Calculated properties

* ordered Sn0.125Ge0.875Te (R3m), Gd on the Sn site: HSE06 (remark: further charges may be stable; 4f levels left out) ε(0/1+) − E_v 0.56 eV, E_c − ε(0/1+) 0.00 eV